According to harmonic transition-state theory on RPBE//rev-vdW-DF2, the reaction W((CH3)3CN)* → W(CH3C(CH2)(CH3)N)* + H* on Si-terminated tetragonal WSi2(112) has a log10 of the forward rate coefficient in s⁻¹ at 200 °C of -10.5, a log10 of the forward rate coefficient in s⁻¹ at 300 °C of -6.6, a log10 of the forward rate coefficient in s⁻¹ at 400 °C of -3.8 and a log₁₀(k_−1/s⁻¹), reverse step, per site with θ = 1 for each reacting adsorbate, T = 300 °C of -4.1.